Calculated properties

| Crystal | Space group | System | Functional | Remark | Result |
|---|---|---|---|---|---|
| diffusion of the pair of substitutional Sn and a vacancy on Si sites along the (011) twin boundary in C54 TiSi2 | - | with a the shortest axis and c the longest | r²SCAN | not checked against measurements | migration activation energy Ea,m parallel to [100] 1.71 eV; migration activation energy Ea,m parallel to [01-1] 1.66 eV; lowest-direction migration energy relative to bulk 0.86 eV; migration barrier in the easiest direction minus the bulk's, plus the segregation energy -0.12 eV |
| R3m-structured InGaZnO4 with 7.7×10²⁰ Se atoms per cubic centimeter in place of 1.56% of its O atoms | - | Ga and Zn in different layers, q = 0 dopant with periodic images, nearest neighbors 1 Ga and 3 Zn, r2SCAN lattice of the undoped host, site point group 3m, no SOC | LAK on r2SCAN geometries | not checked against measurements; another form is close in energy, and other methods may prefer it; the valence band edge is ill-defined | doping-induced shift of the lowest VBM-derived level -0.143 eV; spectral weight of the lowest VBM-derived level 62 %; valence band edge shift due to doping (second split component from the bottom) 0.415 eV; weight of the second-lowest split VBM level in the spectral function 27 % |
| hydroxylated α-cristobalite SiO2(101) (single silanols, 4.9 OH/nm²) | - | gain peak (mostly the B-O stretch of OH bonded to B) in the infrared difference spectrum (after less before, reacting groups only, field normal to the surface, 20 cm-1 line width) of the step B-O-H* + Hf(NMe2)4 → B-O-Hf(NMe2)3* + HNMe2 (earlier: BCl3 binds at O-H and loses Cl as HCl, then H2O replaces the grafted group's Cl with OH, releasing HCl (twice)), cell area 1.6 nm² | r2SCAN+rVV10 | such values missed their lab check in r2SCAN+rVV10; the product may have lower forms | harmonic vibrational frequency 1313 cm^-1 |
| rutile TiO2 | - | Mn(Ti) defect, spin-polarized, total moment 3 μB at charge state 0 and 4 μB at charge state -1 | HSE | depends on the cell's size; such barriers missed their lab check, and real ones can be far lower | classical electron capture barrier at charge 0 from the configuration coordinate diagram 0.14 eV; Marcus barrier for electron capture in charge state 0 0.11 eV |
| CH2NH* → CH2* + NH* on Si/Ti-terminated Ti5Si3(0001) | - | - | RPBE//rev-vdW-DF2 | the program warned about an electronic state | activation barrier relative to the adsorbed reactant 0.80 eV; energy of the activated complex relative to the reactant in the gas phase -1.00 eV |
| wurtzite GaN | - | Au(Ga) defect, charge -1, spin 1/2, about C3v symmetry, nucleus: Au with 4 N at 2.15 to 2.22 Å, part of the defect and with the most spin | HSE | transition-metal guests' couplings missed their lab check; the orbital term is left out, and may be large | ¹⁹⁷Au hyperfine A-tensor eigenvalue closest to zero -63.1 MHz; intermediate-magnitude principal value of the ¹⁹⁷Au hyperfine tensor -143 MHz; largest-magnitude principal value of the ¹⁹⁷Au hyperfine tensor -143 MHz; ¹⁹⁷Au isotropic hyperfine coupling from core spin polarization -61.0 MHz |
| amorphous ZrO2/amorphous Al2O3 heterostructure | - | O atom (bonded to 2 Zr at 1.98 to 2.03 Å with an angle of 139°; 5.3 Å from the defect's centre; 5.2 Å into the amorphous ZrO2 from the other interface) at an O vacancy (charge +1; spin moment 1 μB; 1.8 Å into the amorphous ZrO2 from the interface) in a stack | r2SCAN ΔSCF on HSE06 geometries | atoms' shifts narrowly missed their lab check; one small model of the interface; the mean of any spin-split line | ΔEB(O 1s) relative to the same atom in the defect-free system 0.15 eV |
| Nb3Al | No. 223 | substrate-free layer, 0.64 nm thick, parallel to the (110) plane, 7 atomic planes, Nb termination top and bottom, bulk-truncated d12(Nb–Al) = 0.92 Å, 300 K, I ∥ [1-10] | RPBE on rescaled r2SCAN geometries | not checked against measurements | ballistic conductance per unit width for a Fermi level shift of -0.2 eV 5.70 G₀/nm; ballistic conductance per unit width for a Fermi level shift of -0.1 eV 4.81 G₀/nm; ballistic conductance per unit width for a Fermi level shift of +0.1 eV 3.19 G₀/nm; ballistic conductance per unit width for a Fermi level shift of +0.2 eV 3.74 G₀/nm |